Relaxed structures from a DFT study of the reaction O-Hf(C5H5)(NMe2)2* + H2O → O-Hf(C5H5)(NMe2)(OH)* + HNMe2 (co-reactant's ligand exchange; following O-H* + HfCp(NMe2)3 → O-Hf(C5H5)(NMe2)2* + HNMe2; the grafted Hf is bonded to two O of the surface) on amorphous InGaZnO4 with 6.9 OH per nm²

They can include metastable forms and reference structures, such as a clean host or a free molecule. Learned potentials proposed many of the starting structures, and made any amorphous part.

A slab (C9Ga12H30HfIn12N2O55Zn12), relaxed in r2SCAN+rVV10 with the first 49 atoms held:
133
Lattice="10.829 0 0 0.3179 10.7511 0 0 0 30" pbc="T T F"
H 6.159 1.301 6.038
H 9.985 6.903 6
O 6.706 1.677 6.732
H 1.831 8.44 6.737
O 10.09 6.826 6.95
O 8.868 9.608 7.05
H 6.772 5.285 7.134
O 2.513 8.651 7.381
H 3.297 10.146 7.561
Zn 3.717 7.121 7.902
Zn 6.086 3.032 8.03
O 6.423 4.947 7.963
O 2.601 5.678 8.016
In 7.698 0.346 8.124
Zn 0.766 6.134 8.088
Ga 9.493 8.29 8.071
O 3.888 10.652 8.162
O 5.386 7.717 8.442
O 4.489 2.702 9.114
O 0.259 7.92 9.051
O 1.716 3.176 9.243
Zn 1.709 9.127 9.236
Ga 4.83 9.322 9.173
O 7.258 2.042 9.269
In 2.622 1.39 9.402
H 9.552 5.044 9.396
O 10.501 5.272 9.447
O 6.345 10.305 9.376
O 8.415 7.617 9.45
In 3.377 4.463 9.578
In 6.727 6.307 9.645
O 9.246 10.389 9.787
O 0.994 0.127 9.881
O 3.435 8.629 10.243
In 5.629 1.426 10.6
O 8.09 4.944 10.619
O 4.987 5.459 10.582
Ga 10.218 0.599 10.681
O 9.913 2.411 10.734
Zn 8.079 2.971 10.749
In 10.23 7.105 10.838
In 7.68 9.351 10.783
In 0.573 3.853 10.89
O 3.678 0.929 11.12
O 2.184 5.177 11.183
Zn 4.381 7.154 11.381
O 6.287 7.765 11.385
O 6.467 2.804 11.964
Zn 2.419 8.977 11.968
O 0.566 8.511 11.873
O 6.563 0.067 11.966
O 1.542 2.37 12.128
O 10.39 5.528 12.208
Zn 5.659 4.573 12.308
Ga 8.67 4.967 12.437
O 8.776 8.321 12.426
O 9.958 0.35 12.518
Ga 2.896 1.186 12.863
O 3.31 7.31 12.902
Ga 7.142 7.538 13.079
Ga 10.283 9.344 13.081
O 8.899 3.309 13.245
O 7.177 5.709 13.216
In 2.304 5.417 13.277
O 3.078 10.1 13.318
In 10.749 2.178 13.445
In 6.56 1.276 13.58
O 4.258 4.593 13.697
O 4.462 1.635 13.853
Zn 4.136 8.616 14.122
O 6.035 8.404 14.269
O 1.631 1.315 14.453
O 0.921 4.053 14.539
Ga 4.705 3.197 14.783
O 1.299 6.571 14.77
O 10.868 9.637 14.804
O 7.549 0.01 14.912
O 6.584 2.917 15.048
Ga 8.388 3.352 15.051
H 1.834 7.29 15.177
Zn 1.948 10.274 15.203
O 8.493 7.886 15.388
O 9.762 2.118 15.468
Ga 7.177 9.185 15.528
Zn 9.291 0.303 15.718
O 9.047 4.893 15.738
O 2.932 8.636 15.677
Ga 0.175 5.346 15.753
H 6.021 6.724 15.779
In 1.417 2.522 16.097
Zn 10.329 8.402 16.167
O 3.569 3.036 16.267
H 3.365 8.462 16.531
H 3.044 5.956 16.612
Ga 8.429 6.434 16.603
O 6.443 6.502 16.621
H 3.685 3.725 16.931
O 10.371 6.691 16.905
O 1.352 0.629 17.022
H 4.686 5.421 17.012
O 0.905 4.228 17.208
O 6.535 9.25 17.204
O 9.861 9.992 17.34
C 3.782 5.866 17.424
H 0.581 0.368 17.543
H 9.043 9.887 17.84
H 0.365 4.232 18.003
N 4.066 7.151 18.041
H 1.978 7.485 17.953
H 3.334 5.176 18.163
H 6.576 4.8 18.257
Hf 6.074 7.782 18.373
N 7.945 6.403 18.565
H 8.197 4.289 18.743
C 2.813 7.573 18.663
C 7.425 5.058 18.892
H 2.845 8.606 19.001
H 9.569 7.6 19.202
H 9.856 5.876 19.299
H 6.319 0.026 19.407
C 9.095 6.65 19.442
H 2.544 6.935 19.521
H 4.137 9.96 19.73
H 7.113 5.005 19.942
C 6.338 9.868 19.904
C 5.013 9.413 20.041
C 7.197 8.877 20.4
H 8.273 8.933 20.43
H 8.797 6.645 20.495
C 5.048 8.146 20.681
H 4.196 7.541 20.942
C 6.396 7.807 20.891
H 6.753 6.907 21.368

A slab (C9Ga12H30HfIn12N2O55Zn12), relaxed in r2SCAN+rVV10 with the first 49 atoms held:
133
Lattice="10.829 0 0 0.3179 10.7511 0 0 0 30" pbc="T T F"
H 6.159 1.301 6.038
H 9.985 6.903 6
O 6.706 1.677 6.732
H 1.831 8.44 6.737
O 10.09 6.826 6.95
O 8.868 9.608 7.05
H 6.772 5.285 7.134
O 2.513 8.651 7.381
H 3.297 10.146 7.561
Zn 3.717 7.121 7.902
Zn 6.086 3.032 8.03
O 6.423 4.947 7.963
O 2.601 5.678 8.016
In 7.698 0.346 8.124
Zn 0.766 6.134 8.088
Ga 9.493 8.29 8.071
O 3.888 10.652 8.162
O 5.386 7.717 8.442
O 4.489 2.702 9.114
O 0.259 7.92 9.051
O 1.716 3.176 9.243
Zn 1.709 9.127 9.236
Ga 4.83 9.322 9.173
O 7.258 2.042 9.269
In 2.622 1.39 9.402
H 9.552 5.044 9.396
O 10.501 5.272 9.447
O 6.345 10.305 9.376
O 8.415 7.617 9.45
In 3.377 4.463 9.578
In 6.727 6.307 9.645
O 9.246 10.389 9.787
O 0.994 0.127 9.881
O 3.435 8.629 10.243
In 5.629 1.426 10.6
O 8.09 4.944 10.619
O 4.987 5.459 10.582
Ga 10.218 0.599 10.681
O 9.913 2.411 10.734
Zn 8.079 2.971 10.749
In 10.23 7.105 10.838
In 7.68 9.351 10.783
In 0.573 3.853 10.89
O 3.678 0.929 11.12
O 2.184 5.177 11.183
Zn 4.381 7.154 11.381
O 6.287 7.765 11.385
O 6.467 2.804 11.964
Zn 2.419 8.977 11.968
O 0.555 8.508 11.891
O 6.578 0.068 11.981
O 1.529 2.354 12.121
O 10.405 5.553 12.212
Zn 5.672 4.561 12.3
Ga 8.684 4.997 12.429
O 9.97 0.346 12.531
O 8.746 8.325 12.497
Ga 2.884 1.19 12.859
O 3.305 7.325 12.904
Ga 7.082 7.542 13.069
Ga 10.278 9.345 13.099
O 8.918 3.312 13.158
O 7.187 5.72 13.22
In 2.337 5.421 13.273
O 3.045 10.108 13.32
In 10.76 2.192 13.483
In 6.511 1.265 13.603
O 4.274 4.608 13.654
O 4.437 1.66 13.861
Zn 4.085 8.629 14.152
O 5.996 8.396 14.258
O 1.612 1.321 14.459
O 1.022 4.057 14.5
Ga 4.674 3.242 14.809
O 1.375 6.57 14.849
Ga 8.386 3.39 14.947
O 10.76 9.594 14.868
O 6.592 2.967 14.994
O 7.358 0.014 15.092
Zn 1.866 10.306 15.222
H 1.854 7.296 15.295
O 9.647 2.109 15.418
O 9.152 4.991 15.427
Zn 9.172 0.307 15.717
Ga 0.242 5.322 15.712
Ga 6.883 9.209 15.666
O 2.927 8.736 15.761
O 8.229 7.992 15.958
In 1.771 2.592 16.076
O 3.718 3.212 16.342
H 4.96 6.11 16.397
Zn 10.228 8.463 16.361
H 3.499 8.934 16.516
Ga 8.561 6.312 16.585
H 3.3 6.45 16.923
O 1.5 0.715 17.044
H 6.503 2.058 17.033
O 10.366 6.661 16.953
O 5.638 9.403 16.988
O 0.861 4.189 17.172
C 4.32 6.262 17.267
H 5.588 10.317 17.287
H 4.047 4.255 17.448
O 9.991 10.145 17.398
H 0.674 0.528 17.51
O 7.412 5.54 17.731
H 4.677 7.137 17.814
H 0.208 4.08 17.868
C 6.523 2.185 18.109
N 4.338 5.047 18.117
H 9.315 10.104 18.08
H 8.685 2.511 18.524
H 4.376 2.033 18.643
H 2.33 5.308 18.725
C 7.67 2.449 18.895
Hf 6.346 4.547 18.923
C 5.396 2.187 18.967
C 3.312 5.151 19.175
H 6.519 7.345 19.317
H 3.29 4.229 19.759
H 3.551 5.981 19.842
C 7.25 2.619 20.241
C 5.845 2.442 20.283
C 6.433 7.108 20.379
N 6.328 5.667 20.607
H 5.548 7.633 20.767
H 7.313 7.524 20.888
H 7.89 2.839 21.083
H 5.222 2.51 21.162
C 6.237 5.397 22.025
H 6.199 4.327 22.222
H 5.337 5.854 22.459
H 7.1 5.814 22.563

A slab (C9Ga12H30HfIn12N2O55Zn12), relaxed in r2SCAN+rVV10 with the first 49 atoms held:
133
Lattice="10.829 0 0 0.3179 10.7511 0 0 0 30" pbc="T T F"
H 6.159 1.301 6.038
H 9.985 6.903 6
O 6.706 1.677 6.732
H 1.831 8.44 6.737
O 10.09 6.826 6.95
O 8.868 9.608 7.05
H 6.772 5.285 7.134
O 2.513 8.651 7.381
H 3.297 10.146 7.561
Zn 3.717 7.121 7.902
Zn 6.086 3.032 8.03
O 6.423 4.947 7.963
O 2.601 5.678 8.016
In 7.698 0.346 8.124
Zn 0.766 6.134 8.088
Ga 9.493 8.29 8.071
O 3.888 10.652 8.162
O 5.386 7.717 8.442
O 4.489 2.702 9.114
O 0.259 7.92 9.051
O 1.716 3.176 9.243
Zn 1.709 9.127 9.236
Ga 4.83 9.322 9.173
O 7.258 2.042 9.269
In 2.622 1.39 9.402
H 9.552 5.044 9.396
O 10.501 5.272 9.447
O 6.345 10.305 9.376
O 8.415 7.617 9.45
In 3.377 4.463 9.578
In 6.727 6.307 9.645
O 9.246 10.389 9.787
O 0.994 0.127 9.881
O 3.435 8.629 10.243
In 5.629 1.426 10.6
O 8.09 4.944 10.619
O 4.987 5.459 10.582
Ga 10.218 0.599 10.681
O 9.913 2.411 10.734
Zn 8.079 2.971 10.749
In 10.23 7.105 10.838
In 7.68 9.351 10.783
In 0.573 3.853 10.89
O 3.678 0.929 11.12
O 2.184 5.177 11.183
Zn 4.381 7.154 11.381
O 6.287 7.765 11.385
O 6.467 2.804 11.964
Zn 2.419 8.977 11.968
O 0.558 8.511 11.881
O 6.577 0.074 11.967
O 1.544 2.356 12.111
O 10.397 5.533 12.205
Zn 5.673 4.575 12.294
Ga 8.678 4.978 12.44
O 9.963 0.343 12.522
O 8.755 8.317 12.463
Ga 2.901 1.187 12.866
O 3.309 7.319 12.906
Ga 7.096 7.542 13.079
Ga 10.269 9.337 13.088
O 8.904 3.29 13.189
O 7.178 5.716 13.212
In 2.317 5.428 13.271
O 3.062 10.103 13.325
In 10.755 2.18 13.432
In 6.548 1.267 13.59
O 4.271 4.61 13.675
O 4.455 1.653 13.883
O 6.001 8.459 14.223
Zn 4.089 8.607 14.178
O 1.629 1.33 14.446
O 0.991 4.065 14.513
Ga 4.743 3.239 14.774
O 1.284 6.61 14.759
O 10.79 9.613 14.834
O 7.481 0.007 14.983
O 6.614 2.937 15.017
Ga 8.412 3.372 15.001
H 1.795 7.346 15.175
Zn 1.882 10.3 15.188
O 9.755 2.132 15.446
O 9.148 4.973 15.464
O 8.35 7.927 15.632
Ga 7.028 9.203 15.576
Zn 9.242 0.321 15.699
Ga 0.216 5.372 15.709
O 2.816 8.66 15.689
In 1.491 2.572 16.077
O 3.626 3.159 16.285
Zn 10.254 8.433 16.276
Ga 8.506 6.333 16.564
H 3.127 8.536 16.613
H 3.298 6.212 16.753
H 3.688 3.93 16.862
O 1.38 0.7 17.021
H 4.998 6.659 16.984
O 10.334 6.671 16.96
O 6.076 9.337 17.085
O 0.984 4.307 17.16
H 0.543 0.454 17.446
O 10.018 10.106 17.356
C 4.055 6.482 17.506
O 7.251 5.677 17.636
H 0.508 4.373 17.993
H 4.084 1.201 18.119
H 1.57 7.182 18.077
H 9.379 10.098 18.073
H 4.211 5.612 18.167
H 6.88 6.356 18.24
N 3.63 7.652 18.272
Hf 5.167 8.964 18.713
C 2.317 7.418 18.848
H 8.227 8.582 18.823
C 4.15 0.603 19.017
H 2.428 10.522 19.171
H 1.97 8.29 19.399
H 2.334 6.562 19.541
H 6.279 0.843 19.626
N 6.518 7.658 19.598
C 3.425 10.583 19.577
H 8.559 7.116 19.748
C 7.922 8.011 19.705
C 5.309 0.403 19.807
H 5.044 6.564 20.617
H 8.142 8.616 20.601
H 6.664 5.857 20.691
C 6.107 6.804 20.698
C 3.931 9.917 20.721
C 5.293 10.268 20.863
H 3.382 9.241 21.36
H 5.964 9.917 21.633
H 6.273 7.278 21.679

A slab (C9Ga12H32HfIn12N2O56Zn12), relaxed in r2SCAN+rVV10 with the first 49 atoms held:
136
Lattice="10.829 0 0 0.3179 10.7511 0 0 0 30" pbc="T T F"
H 6.159 1.301 6.038
H 9.985 6.903 6
O 6.706 1.677 6.732
H 1.832 8.44 6.737
O 10.09 6.826 6.95
O 8.868 9.608 7.05
H 6.772 5.285 7.134
O 2.513 8.651 7.381
H 3.297 10.146 7.561
Zn 3.717 7.121 7.902
Zn 6.086 3.032 8.03
O 6.423 4.947 7.963
O 2.601 5.678 8.016
In 7.698 0.346 8.124
Zn 0.766 6.134 8.088
Ga 9.493 8.29 8.071
O 3.888 10.652 8.162
O 5.386 7.717 8.442
O 4.489 2.702 9.114
O 0.259 7.92 9.051
O 1.716 3.176 9.243
Zn 1.709 9.127 9.236
Ga 4.83 9.322 9.173
O 7.258 2.042 9.269
In 2.622 1.39 9.402
H 9.552 5.044 9.396
O 10.501 5.272 9.447
O 8.415 7.617 9.45
O 6.345 10.305 9.376
In 3.377 4.463 9.578
In 6.727 6.307 9.645
O 9.246 10.39 9.787
O 0.994 0.127 9.881
O 3.435 8.628 10.243
In 5.629 1.426 10.6
O 8.09 4.944 10.619
O 4.987 5.459 10.582
Ga 10.218 0.599 10.681
O 9.913 2.411 10.734
Zn 8.079 2.971 10.749
In 10.23 7.105 10.838
In 7.68 9.351 10.783
In 0.573 3.853 10.89
O 3.678 0.929 11.12
O 2.184 5.177 11.183
Zn 4.381 7.154 11.381
O 6.286 7.765 11.385
O 6.467 2.804 11.964
Zn 2.419 8.978 11.968
O 0.563 8.506 11.88
O 6.577 0.071 11.972
O 1.53 2.328 12.1
O 10.385 5.543 12.203
Zn 5.66 4.551 12.269
Ga 8.671 4.979 12.432
O 9.979 0.332 12.533
O 8.767 8.322 12.472
Ga 2.885 1.198 12.877
O 3.321 7.329 12.915
Ga 7.106 7.564 13.056
Ga 10.301 9.328 13.113
O 8.908 3.312 13.199
O 7.177 5.733 13.218
In 2.333 5.434 13.263
O 3.022 10.116 13.337
In 10.761 2.179 13.456
In 6.522 1.243 13.608
O 4.287 4.612 13.648
O 4.438 1.658 13.895
O 6.017 8.469 14.197
Zn 4.102 8.643 14.159
O 0.967 4.081 14.412
O 1.628 1.368 14.494
O 1.199 6.649 14.677
Ga 4.719 3.252 14.795
O 10.798 9.551 14.881
O 7.454 0.003 15.04
O 6.595 2.898 15.009
Ga 8.386 3.348 14.998
H 6.297 5.711 15.05
H 1.691 7.331 15.167
Zn 1.884 10.319 15.235
O 9.712 2.1 15.431
O 9.077 4.95 15.572
Ga 0.172 5.342 15.605
Ga 6.959 9.21 15.61
Zn 9.253 0.277 15.718
O 8.306 7.957 15.781
O 2.963 8.713 15.782
O 6.337 5.754 16.018
In 1.527 2.65 16.124
O 3.588 3.338 16.271
Zn 10.185 8.373 16.363
Ga 8.06 6.262 16.461
H 3.429 6.695 16.511
H 3.54 8.931 16.531
H 3.571 4.289 16.573
H 4.817 5.978 16.571
O 3.87 5.917 16.876
O 1.478 0.727 17.024
O 10.437 6.596 16.985
O 5.743 9.38 16.954
O 0.732 4.305 17.119
H 5.691 10.286 17.273
O 10.002 10.073 17.388
H 0.756 0.469 17.611
H 10.014 2.038 18.045
H 1.768 7.069 18.043
H 9.355 10.084 18.098
H 6.674 4.59 18.323
N 8.18 6.089 18.401
Hf 10.383 5.18 18.561
H 6.087 6.19 18.742
H 9.212 7.912 18.773
H 7.428 8.058 18.778
C 10.05 2.652 18.934
C 6.918 5.49 18.884
C 8.28 7.42 19.049
H 1.25 8.454 19.02
C 1.561 7.397 19.058
H 7.926 3.207 19.19
H 1.387 2.691 19.457
C 8.948 3.304 19.512
H 2.505 7.349 19.619
C 0.376 3.004 19.672
N 0.541 6.566 19.684
H 6.981 5.249 19.949
H 8.282 7.3 20.138
C 9.416 4.064 20.619
C 10.808 3.853 20.723
C 0.404 6.937 21.073
H 11.009 8.011 21.164
H 8.806 4.655 21.287
H 0.637 4.293 21.454
H 10.423 6.394 21.559
H 1.329 6.758 21.644

A slab (C7Ga12H25HfIn12NO56Zn12), relaxed in r2SCAN+rVV10 with the first 49 atoms held:
126
Lattice="10.829 0 0 0.3179 10.7511 0 0 0 30" pbc="T T F"
H 6.159 1.301 6.038
H 9.985 6.903 6
O 6.706 1.677 6.732
H 1.832 8.44 6.737
O 10.09 6.826 6.95
O 8.868 9.608 7.05
H 6.772 5.285 7.134
O 2.513 8.651 7.381
H 3.297 10.146 7.561
Zn 3.717 7.121 7.902
Zn 6.086 3.032 8.03
O 6.423 4.947 7.963
O 2.601 5.678 8.016
In 7.698 0.346 8.124
Zn 0.766 6.134 8.088
Ga 9.493 8.29 8.071
O 3.888 10.652 8.162
O 5.386 7.717 8.442
O 4.489 2.702 9.114
O 0.259 7.92 9.051
O 1.716 3.176 9.243
Zn 1.709 9.127 9.236
Ga 4.83 9.322 9.173
O 7.258 2.042 9.269
In 2.622 1.39 9.402
H 9.552 5.044 9.396
O 10.501 5.272 9.447
O 8.415 7.617 9.45
O 6.345 10.305 9.376
In 3.377 4.463 9.578
In 6.727 6.307 9.645
O 9.246 10.39 9.787
O 0.994 0.127 9.881
O 3.435 8.628 10.243
In 5.629 1.426 10.6
O 8.09 4.944 10.619
O 4.987 5.459 10.582
Ga 10.218 0.599 10.681
O 9.913 2.411 10.734
Zn 8.079 2.971 10.749
In 10.23 7.105 10.838
In 7.68 9.351 10.783
In 0.573 3.853 10.89
O 3.678 0.929 11.12
O 2.184 5.177 11.183
Zn 4.381 7.154 11.381
O 6.286 7.765 11.385
O 6.467 2.804 11.964
Zn 2.419 8.978 11.968
O 0.567 8.496 11.887
O 6.602 0.094 11.952
O 1.511 2.339 12.135
O 10.376 5.549 12.201
Zn 5.723 4.568 12.273
Ga 8.664 4.991 12.448
O 8.769 8.337 12.405
O 9.972 0.359 12.526
Ga 2.843 1.195 12.864
O 3.284 7.34 12.899
Ga 7.136 7.596 13.132
Ga 10.262 9.351 13.053
O 8.902 3.38 13.329
In 2.462 5.387 13.255
O 7.179 5.742 13.252
O 2.898 10.145 13.343
In 10.72 2.207 13.466
In 6.454 1.209 13.606
O 4.368 4.58 13.666
O 4.369 1.623 13.89
O 5.907 8.647 14.052
Zn 4.025 8.689 14.144
O 0.975 4.165 14.348
O 1.539 1.368 14.558
Ga 4.664 3.191 14.821
O 10.697 9.481 14.836
O 6.511 2.808 15.031
O 7.724 10.723 15.025
Ga 8.312 3.251 15.11
H 5.278 5.87 15.143
O 8.075 7.685 15.15
Zn 1.734 10.268 15.191
O 2.35 6.188 15.321
O 9.693 2.021 15.444
Ga 6.919 9.174 15.509
H 2.492 7.13 15.57
Ga 0.751 5.367 15.719
Zn 9.208 0.213 15.754
O 2.934 8.795 15.776
O 5.648 5.958 16.035
O 8.569 4.704 16.129
Ga 7.447 6.154 16.055
Zn 9.857 8.173 16.074
In 1.306 2.502 16.24
O 3.455 3.237 16.255
O 10.45 6.489 16.539
H 3.4 8.994 16.595
H 3.516 4.099 16.691
O 1.183 0.567 17.037
H 5.702 8.129 17.149
O 6.168 8.977 17.142
O 0.602 4.182 17.184
O 9.481 9.708 17.247
H 0.663 0.306 17.803
H 9.164 2.044 17.786
O 7.972 6.474 17.845
H 8.704 9.723 17.816
Hf 9.737 5.153 18.075
H 1.563 6.745 18.137
H 7.815 7.331 18.248
H 7.001 3.557 18.275
C 9.049 2.748 18.596
H 0.808 8.29 18.571
C 7.916 3.549 18.849
C 1.018 7.264 18.925
N 10.64 6.553 19.305
C 10.041 3.075 19.55
H 0.209 2.665 19.604
H 1.695 7.355 19.788
C 8.205 4.365 19.968
H 9.92 8.239 20.347
C 9.512 4.063 20.405
H 7.538 5.097 20.396
C 10.097 7.161 20.5
H 9.145 6.715 20.785
H 10.037 4.534 21.219
H 10.782 7.077 21.358

A slab (C7Ga12H25HfIn12NO56Zn12), relaxed in r2SCAN+rVV10 with the first 49 atoms held:
126
Lattice="10.829 0 0 0.3179 10.7511 0 0 0 30" pbc="T T F"
H 6.159 1.301 6.038
H 9.985 6.903 6
O 6.706 1.677 6.732
H 1.832 8.44 6.737
O 10.09 6.826 6.95
O 8.868 9.608 7.05
H 6.772 5.285 7.134
O 2.513 8.651 7.381
H 3.297 10.146 7.561
Zn 3.717 7.121 7.902
Zn 6.086 3.032 8.03
O 6.423 4.947 7.963
O 2.601 5.678 8.016
In 7.698 0.346 8.124
Zn 0.766 6.134 8.088
Ga 9.493 8.29 8.071
O 3.888 10.652 8.162
O 5.386 7.717 8.442
O 4.489 2.702 9.114
O 0.259 7.92 9.051
O 1.716 3.176 9.243
Zn 1.709 9.127 9.236
Ga 4.83 9.322 9.173
O 7.258 2.042 9.269
In 2.622 1.39 9.402
H 9.552 5.044 9.396
O 10.501 5.272 9.447
O 8.415 7.617 9.45
O 6.345 10.305 9.376
In 3.377 4.463 9.578
In 6.727 6.307 9.645
O 9.246 10.39 9.787
O 0.994 0.127 9.881
O 3.435 8.628 10.243
In 5.629 1.426 10.6
O 8.09 4.944 10.619
O 4.987 5.459 10.582
Ga 10.218 0.599 10.681
O 9.913 2.411 10.734
Zn 8.079 2.971 10.749
In 10.23 7.105 10.838
In 7.68 9.351 10.783
In 0.573 3.853 10.89
O 3.678 0.929 11.12
O 2.184 5.177 11.183
Zn 4.381 7.154 11.381
O 6.286 7.765 11.385
O 6.467 2.804 11.964
Zn 2.419 8.978 11.968
O 0.563 8.501 11.883
O 6.575 0.078 11.951
O 1.522 2.345 12.137
O 10.377 5.549 12.202
Zn 5.719 4.567 12.264
Ga 8.666 4.986 12.45
O 8.76 8.337 12.422
O 9.976 0.358 12.526
Ga 2.863 1.206 12.879
O 3.285 7.338 12.897
Ga 7.126 7.588 13.129
Ga 10.259 9.351 13.056
O 7.178 5.739 13.243
O 8.907 3.374 13.329
In 2.455 5.378 13.254
O 2.919 10.145 13.341
In 10.732 2.205 13.465
In 6.465 1.221 13.591
O 4.353 4.557 13.634
O 4.387 1.645 13.908
O 5.908 8.598 14.117
Zn 4.026 8.689 14.137
O 0.97 4.151 14.364
O 1.556 1.361 14.554
Ga 4.711 3.228 14.844
O 10.716 9.458 14.834
O 7.795 10.702 14.934
O 6.544 2.775 15.051
Ga 8.337 3.244 15.117
H 5.274 5.82 15.107
O 8.055 7.651 15.214
Zn 1.743 10.268 15.196
O 2.333 6.189 15.301
O 9.722 2.017 15.445
H 2.467 7.138 15.532
Ga 6.981 9.183 15.505
Zn 9.243 0.205 15.74
Ga 0.747 5.36 15.732
O 2.922 8.775 15.764
O 5.666 5.627 15.97
O 8.603 4.699 16.129
Ga 7.41 6.104 16.079
Zn 9.866 8.164 16.095
In 1.323 2.507 16.231
O 3.481 3.22 16.269
O 10.465 6.488 16.572
H 3.36 8.872 16.615
H 3.562 4.06 16.742
O 1.201 0.57 17.042
O 0.611 4.176 17.197
O 6.429 9.144 17.232
O 9.508 9.716 17.248
H 6.112 10 17.536
H 8.674 9.689 17.733
H 0.635 0.315 17.778
H 9.189 2.028 17.771
O 7.94 6.434 17.858
Hf 9.734 5.14 18.085
H 1.55 6.746 18.185
H 7.01 3.526 18.253
H 7.699 7.266 18.275
C 9.06 2.724 18.587
H 0.788 8.284 18.632
C 7.919 3.513 18.837
C 0.997 7.255 18.975
N 10.618 6.537 19.334
C 10.042 3.052 19.55
H 0.213 2.649 19.607
H 1.666 7.335 19.845
C 8.194 4.323 19.965
C 9.499 4.029 20.408
H 7.517 5.047 20.393
H 9.874 8.212 20.376
C 10.057 7.135 20.525
H 9.105 6.68 20.797
H 10.015 4.498 21.23
H 10.733 7.049 21.392

A slab (C7Ga12H25HfIn12NO56Zn12), relaxed in r2SCAN+rVV10 with the first 49 atoms held:
126
Lattice="10.829 0 0 0.3179 10.7511 0 0 0 30" pbc="T T F"
H 6.159 1.301 6.038
H 9.985 6.903 6
O 6.706 1.677 6.732
H 1.832 8.44 6.737
O 10.09 6.826 6.95
O 8.868 9.608 7.05
H 6.772 5.285 7.134
O 2.513 8.651 7.381
H 3.297 10.146 7.561
Zn 3.717 7.121 7.902
Zn 6.086 3.032 8.03
O 6.423 4.947 7.963
O 2.601 5.678 8.016
In 7.698 0.346 8.124
Zn 0.766 6.134 8.088
Ga 9.493 8.29 8.071
O 3.888 10.652 8.162
O 5.386 7.717 8.442
O 4.489 2.702 9.114
O 0.259 7.92 9.051
O 1.716 3.176 9.243
Zn 1.709 9.127 9.236
Ga 4.83 9.322 9.173
O 7.258 2.042 9.269
In 2.622 1.39 9.402
H 9.552 5.044 9.396
O 10.501 5.272 9.447
O 8.415 7.617 9.45
O 6.345 10.305 9.376
In 3.377 4.463 9.578
In 6.727 6.307 9.645
O 9.246 10.39 9.787
O 0.994 0.127 9.881
O 3.435 8.628 10.243
In 5.629 1.426 10.6
O 8.09 4.944 10.619
O 4.987 5.459 10.582
Ga 10.218 0.599 10.681
O 9.913 2.411 10.734
Zn 8.079 2.971 10.749
In 10.23 7.105 10.838
In 7.68 9.351 10.783
In 0.573 3.853 10.89
O 3.678 0.929 11.12
O 2.184 5.177 11.183
Zn 4.381 7.154 11.381
O 6.286 7.765 11.385
O 6.467 2.804 11.964
Zn 2.419 8.978 11.968
O 0.567 8.496 11.885
O 6.602 0.094 11.952
O 1.516 2.35 12.14
O 10.381 5.55 12.2
Zn 5.72 4.57 12.279
Ga 8.668 4.994 12.444
O 8.771 8.333 12.407
O 9.975 0.353 12.527
Ga 2.845 1.194 12.864
O 3.277 7.335 12.896
Ga 7.138 7.588 13.12
Ga 10.266 9.344 13.058
O 8.905 3.376 13.31
In 2.451 5.389 13.268
O 7.188 5.74 13.26
O 2.913 10.141 13.338
In 10.721 2.205 13.462
In 6.458 1.216 13.604
O 4.372 4.596 13.679
O 4.374 1.632 13.886
O 5.914 8.614 14.046
Zn 4.031 8.68 14.137
O 0.98 4.185 14.384
O 1.544 1.355 14.541
Ga 4.673 3.198 14.815
O 10.704 9.468 14.841
O 6.523 2.825 15.033
O 7.699 10.723 15.026
Ga 8.326 3.267 15.092
O 8.098 7.708 15.192
Zn 1.745 10.252 15.19
H 5.311 5.926 15.3
O 9.686 2.017 15.421
O 2.368 6.191 15.353
Ga 6.899 9.172 15.514
H 2.518 7.13 15.61
Zn 9.19 0.214 15.729
Ga 0.776 5.373 15.789
O 2.964 8.796 15.781
O 8.637 4.731 16.088
Ga 7.522 6.178 16.098
Zn 9.882 8.171 16.115
In 1.338 2.486 16.221
O 5.721 5.984 16.176
O 3.479 3.225 16.263
H 3.485 9.032 16.558
H 3.526 4.084 16.705
O 10.493 6.498 16.653
O 1.211 0.552 17.02
H 5.617 8.079 17.034
O 5.972 8.981 17.053
O 0.614 4.122 17.196
O 9.475 9.743 17.231
H 0.701 0.284 17.79
H 9.553 1.89 17.83
H 7.17 3.127 17.818
H 8.709 9.728 17.814
O 8.14 6.554 17.878
Hf 9.751 5.061 18.112
H 7.481 6.771 18.541
C 9.205 2.605 18.559
C 7.955 3.253 18.551
H 10.18 8.044 18.713
H 1.109 7.905 18.847
C 10.98 7.622 19.316
N 10.838 6.187 19.461
C 9.935 3.069 19.681
C 7.916 4.13 19.66
H 7.089 4.769 19.932
H 0.1 2.752 19.957
H 1.943 6.031 20.28
H 10.943 8.115 20.299
C 9.13 4.001 20.368
C 0.905 5.739 20.505
H 0.897 4.657 20.618
H 9.405 4.552 21.252
H 0.656 6.188 21.48
